[PBEsol on r2SCAN+rVV10 geometries] free-standing (010) slab of polar orthorhombic (Pca21) HfO2 with 6 cation layers, polar axis [001], NH occupying surface O sites at a coverage of 2 per 26 Å² on each face (remark: not checked against measurements): surface energy (mean of both faces, relative to the crystal and free NH3 and H2O at 0 K) = 3.0 J/m², energy relative to the bulk monoclinic (P21/c) phase and free NH3 and H2O at 0 K = 876.1 meV per cation, energy of the crystal that it was cut from relative to the bulk monoclinic (P21/c) phase = 60.0 meV per cation, energy change from the bare film (per O replaced by NH, taking up NH3 and giving off H2O, negative if favorable) = 0.875 eV
[ωB97M-V//ωB97X-D3(BJ)] gas-phase dissociative electron attachment e⁻ + SbH2(OEt) → SbH2 + OEt⁻ (remark: not checked against measurements): thermochemical threshold energy at 0 K = 1.11 eV
[ωB97X-D3(BJ)] gaseous AgS⁻, singlet, anion of: silver monosulfide: Hirshfeld charge on the Ag atom = -0.13 e, Hirshfeld charge on the S atom = -0.87 e
[PBE0-D3(BJ)/SMD//B3LYP-D4 with 12 explicit outer waters] [Co(C4H4O6)(H2O)3] = [Co(C4H3O6)(H2O)3]⁻ + H⁺ in aqueous solution, ligand, in any protonation state: L-tartrate (remark: the same calculation in ωB97M-V/SMD missed its lab check; the method's mean absolute error on like measurements is 2.2 log units): pKa at 25 °C = 7.7
[transition-state theory on HSE06-D3(BJ)//r2SCAN+rVV10] amorphous SiO2 with 4.1 OH per nm², reaction O-H* + Hf(OiPr)4 → O-Hf(OiPr)3* + iPrOH (Hf(OiPr)4 = tetraisopropoxohafnium) at a full inhibitor layer of bis(dimethylamino)dimethylsilane (bound by SiMe2(NMe2)2 + H* → SiC4H12N* + C2H7N; 2.1 per nm²), less one molecule per cell,, 1.45 nm² cell, gas at 10 Pa (remark: not checked against measurements; one patch of a glass that a learned potential made; the reference layer relaxed to a lower form; the separated products may be too high; the slab has a lower form; with estimated vibrations): Arrhenius activation energy of desorption of the gaseous product (250 °C) = 0.78 eV, log10 of the rate constant of desorption of the gaseous product in s⁻¹ (250 °C) = 10.1
[RPBE-D3//r2SCAN+rVV10] HF on an amorphous Al2O3 film surface with [OH] = 7.2 nm⁻², coverage 0.90 per nm², reacted: split into F (on Al) and H (on O), 1 F-H bond opened (remark: not checked against measurements; one small patch, and a learned potential made the glass; the surface is metastable, as it has a lower form; other products may be lower): reactive adsorption energy from the gas (negative if exothermic) = -0.88 eV
[DFT-r2SCAN] polar orthorhombic (Pca21) ZrO2 with Al on 6.25% of the cation sites and compensating vacancies on 1.56% of the O sites, clamped to the polar phase's (001) plane at -2% biaxial strain, in its own lowest orientation, one quasi-random Zr30Al2O63 cell (remark: not checked against measurements): shortest edge of the pseudocubic cell = 4.953 Å, middle edge of the pseudocubic cell = 5.171 Å, longest edge of the pseudocubic cell = 5.293 Å
[DFT-r2SCAN] an N vacancy near the interface of Si3N4 on the polar faces of GaN, 1.2 Å into the amorphous Si3N4 from interface 1, the Ga face, (0001), of GaN against Si3N4, total charge +1, reaction: the N vacancy + H2 → 2 H on its cations (remark: one path at one site in one model; not checked against measurements): forward barrier = 0.54 eV, reverse barrier = 2.34 eV, reaction energy (final less initial state) = -1.80 eV
[B2GP-PLYP-D3(BJ)//ωB97X-D3(BJ)] gaseous ZrCpH2, name: (cyclopentadienyl)dihydridozirconium (remark: not checked against measurements): vertical ionization energy = 6.57 eV, adiabatic ionization energy = 6.26 eV, vertical electron affinity = 0.37 eV, adiabatic electron affinity = 0.60 eV, anion vertical detachment energy = 0.71 eV
[LAK on r2SCAN geometries] In-Ga-Zn oxide (amorphous, 2:1:3 metal atomic ratio), In atom (bonded to 6 O; 2.67 Å from the defect) at interstitial H (charge +1; as a hydroxyl; nearest metals Zn at 2.5 Å, In at 2.7 Å, In at 2.7 Å, In at 2.7 Å and Zn at 2.9 Å) (remark: such values missed their lab check, which had only other elements; a learned potential made the glass; includes a lasting rearrangement of the glass): quadrupole coupling C_Q of ¹¹⁵In = -377 MHz
[rev-vdW-DF2] SiHF2* on Ni/Si-terminated NiSi(111): net Bader charge on the adsorbate = -0.10 e, work function change on adsorption (one adsorbate per 1.16 nm²) = 0.31 eV, highest harmonic wavenumber of the adsorbate = 2159 cm-1
[RPBE//rev-vdW-DF2] conversion of IrO(Me-amd) adsorbed on Ir(111) into surface-bound Ir(Me-amd) and one oxygen adatom, Me-amd: N,N'-dimethylacetamidinate (remark: the barrier may be far too high, as the path may not begin at the reactant's lowest pose): activation barrier from the adsorbed reactant = 0.65 eV
[r2SCAN+rVV10] polar orthorhombic (Pca21) Hf0.5Zr0.5O2 with Al on 6.25% of the cation sites, compensating vacancies on 1.56% of the O sites and uncompensated vacancies on 3.12% of the O sites, stress-free, one quasi-random Hf15Zr15Al2O61 cell, lowest unconstrained path found for polarization reversal in 32 formula units (remark: not checked against measurements; the saddle is unconfirmed; a path that begins at a vacancy wasn't tried): switching barrier = 67.8 meV per formula unit
[DFT-r2SCAN] wurtzite GaN co-doped with Mg (16.7% of cation sites) and Si (16.7% of cation sites), σ = 0, Ga32Mg8Si8N48 SQS (one configuration), lowest path found for P reversal of 48 f.u., no constraint on the path (remark: not checked against measurements): switching barrier = 98.2 meV per formula unit
[HSE06 on r2SCAN geometries] amorphous In-Ga-Zn oxide (In:Ga:Zn = 5:1:6), Zn atom (bonded to 5 O; 2.75 Å from the defect) at interstitial H (charge +1; as a hydroxyl; nearest metals Zn at 2.6 Å, Zn at 2.6 Å, In at 2.6 Å, Zn at 2.8 Å and Zn at 2.8 Å) (remark: such values missed their lab check; a learned potential made the glass; includes a lasting rearrangement of the glass): quadrupole coupling C_Q of ⁶⁷Zn = 11.2 MHz
[PBEsol (partly with r2SCAN force constants) + T-matrix and Boltzmann transport] boron nitride in F-43m, iron in an interstitial position (Fe(i)), BTE-RTA, T = 300 K, q = +2, n_def = 1e20 cm⁻³, carrier-phonon scattering not included (remark: the same calculation in r2SCAN missed its lab check on dopants that give free carriers; the defect's scattering is probably a little low; from a small supercell, whose images affect the defect strongly; rough, as an atom is too loosely held to be harmonic): phonon frequency (below which 50% of the heat is carried) = 14 THz, phonon mean free path (below which 50% of the heat is carried) = 34 nm
[DFT-r2SCAN] Si(100)-(2×1) surface with one OH and one H per dimer (all OH on one side of the dimer row) after substitution of F for OH at 3.4 sites/nm², recoil ejection of F from the surface, outermost F atom with 1 F-Si bond to the surface, recoil along the outward surface normal, 1.18 nm² cell, 0 K (remark: this method missed its lab check on differences between elements' cohesive energies): frozen-atom removal energy (to take neutral F far away with every atom frozen) = 5.80 eV
[rev-vdW-DF2 with spin-orbit coupling] AbA/BcB/CaC/AbA/BcB-stacked 5L WSe2, stacking listed bottom to top, anions in uppercase (remark: not checked against measurements): valence band maximum relative to the vacuum above (at K) = -5.085 eV, share of the valence band maximum on layer 1 from the bottom = 0.00 %, share of the valence band maximum on layer 2 from the bottom = 0.00 %, share of the valence band maximum on layer 3 from the bottom = 0.00 %, share of the valence band maximum on layer 4 from the bottom = 1 %, share of the valence band maximum on layer 5 from the bottom = 99 %
[rev-vdW-DF2] CH3CC* dissociation into CH2CC* + H* on ScSi(010) (Sc/Si termination, c < a < b setting) (remark: not checked against measurements): reaction energy (each species adsorbed separately) = -0.18 eV
[HSE06 on r2SCAN geometries] In-Ga-Zn oxide (amorphous, 1:1:2 metal atomic ratio), O atom (bonded to 1 In, 1 Ga and 2 Zn; 3.41 Å from the defect) at interstitial H (charge -1; as a hydroxyl; nearest metals Zn at 2.6 Å, Zn at 2.6 Å, Ga at 2.6 Å, Ga at 2.6 Å and In at 2.9 Å) (remark: such values missed their lab check; a learned potential made the glass; metals trap two of the electrons, and in HSE06 such forms are almost never as stable as charge +1; includes a lasting rearrangement of the glass): quadrupole coupling C_Q of ¹⁷O = 3.96 MHz
[HSE06 (partly with r2SCAN force constants) + T-matrix and Boltzmann transport] zincblende Ge0.5Si0.5, ruthenium substitutional on germanium (Ru(Ge)), ordered cell, neutral defect density 1e20 cm⁻³ (remark: the same calculation in r2SCAN missed its lab check; from a small supercell, whose images affect the defect strongly; the real, disordered material conducts heat much less well): lattice thermal conductivity at 300 K (free paths limited by boundaries to 20 nm) = 8.69 W/(m K), lattice thermal conductivity at 300 K (free paths limited by boundaries to 100 nm) = 19.9 W/(m K), lattice thermal conductivity at 300 K (free paths limited by boundaries to 1000 nm) = 43.4 W/(m K)
[rev-vdW-DF2] the reaction AlH3(N(CH3)3)* → AlH2(N(CH3)3)* + H* on Al-terminated θ-CuAl2(001) precovered with 2.2 acac per nm², 1.83 nm² cell, acac: acetylacetonate (remark: this method missed its lab check on clean surfaces' barriers; the layer has a lower arrangement that the search missed; the barrier may be too high, as the path starts above the reactants' lowest state; the layer rearranges into a higher form than its reference, and a lower one may exist; the clean surface's cell may differ in width): energy of the transition state less that on the clean surface, both relative to the gas = 0.99 eV
[a collision-limit estimate on PBE0-D3(BJ)] gas-phase reaction [Ge(NMe2)2]2 → 2 Ge(NMe2)2 (remark: not checked against measurements): log10 of an upper bound on the high-pressure rate constant in s⁻¹ (200 °C) = 11.2, log10 of an upper bound on the high-pressure rate constant in s⁻¹ (300 °C) = 12.6
[r2SCAN+rVV10//rev-vdW-DF2] cyclo[CH(SiH3)CHCHCHCH]* → cyclo[CH(SiH2)CHCHCHCH]* + H* on Si-terminated tetragonal MoSi2(112) (remark: the same calculation in rev-vdW-DF2 missed its lab check): activation barrier from the adsorbed reactant = 1.17 eV, energy of the transition state relative to the gas-phase reactant = -0.63 eV
[RPBE//rev-vdW-DF2] Co(EtCp) adsorbed on Co(0001) (remark: the same calculation in rev-vdW-DF2 missed its lab check): formation energy (against Co(s), CH4(g) and H2(g)) = 8.07 eV
[transition-state theory on optB88-vdW//r2SCAN+rVV10] a-Si3N4 with an areal density of 4.3 per nm² for NH2 and 4.3 per nm² for NH, reaction MeSO3H → O3SMe* + H* (by O-H scission, opening one of the surface's Si-N bonds; MeSO3H = methanesulfonic acid), supercell area 1.16 nm², p_gas = 10 Pa (remark: r2SCAN+rVV10 missed its lab check on sticking probabilities; a higher saddle may lie on the way; its edge-sharing tetrahedra may be unusually reactive; one patch of a glass that a learned potential made; the product can fall back, so it assumes a further step that takes 1 s; the slab has a lower form; with estimated vibrations): log10 of the net rate per site in s⁻¹, ignoring competing reactions (150 °C) = 1.6, log10 of the net rate per site in s⁻¹, ignoring competing reactions (250 °C) = -1.2, log10 of the net rate per site in s⁻¹, ignoring competing reactions (350 °C) = -3.2, log10 of the net rate per site in s⁻¹, ignoring competing reactions (450 °C) = -4.7
[BEEF-vdW on rescaled rev-vdW-DF2 geometries] Cl in place of one Si atom 5.6 Å below the Si-terminated ZrSi2(021) surface, axes c < a < b (remark: the same calculation in rev-vdW-DF2 missed its lab check on pure metals): substitution energy (Cl taken from gaseous HCl minus ½ H2, Si returned to solid Si) = 2.24 eV
[HSE06+rVV10 on r2SCAN+rVV10 geometries] lone Au atom on a free-standing 1H-MoS2 sheet, one layer thick, with Nb substituting for one Mo (remark: the same calculation in r2SCAN+rVV10 missed its lab check): binding energy (at its deepest site, against the free atom, positive if bound) = 1.87 eV, energy relative to the free atom (at the transition state for passing through) = 4.04 eV, energy relative to an adatom on the pristine sheet (at its deepest site) = -1.07 eV, energy relative to an adatom on the pristine sheet (at the transition state for passing through) = 4.85 eV
[transition-state theory on r2SCAN+rVV10] bare Ru(0001), HfCl4 adsorbed on a full inhibitor layer of acetic acid (bound by AcOH → C2H3O2* + ½ H2; 7.6 per nm²), less one molecule per cell,, 1.57 nm² cell, gas at 10 Pa (remark: not checked against measurements; the inhibitors move aside, over an unknown barrier; with estimated vibrations): log10 of the equilibrium fractional coverage by the intact molecule, ignoring reactions (250 °C) = -1.4
[RPBE//r2SCAN+rVV10] clean Si(001)-(2×1) with one As atom in the nearest equivalent top-layer site not bonded to the reaction site, reaction Si2H6(g) → Si2H5* + H* (dissociative adsorption) at the two atoms of one dimer (bare Si and bare Si), surface supercell of 2.36 nm² (remark: not checked against measurements): adsorption energy before reaction (negative if bound) = 0.09 eV, reaction energy (from the separated reactants to the product) = -1.68 eV
[r2SCAN on HSE06 geometries] c-indium oxide, oxygen–oxygen defect pair (O(i)–O(i)), charge +1, spin 1/2, about C1 symmetry, nucleus: In with 6 O at 2.09 to 2.23 Å, 2.2 Å from the atom with the most spin: quadrupole coupling eQVzz/h of ¹¹⁵In = 205 MHz, net spin on the atom (in its Voronoi cell) = -0.003 electrons
[ωB97M-V//ωB97X-D3(BJ)] unimolecular gas-phase decomposition of BH3(CO) to BH3 + CO (remark: not checked against measurements): bond dissociation energy at 0 K = 1.05 eV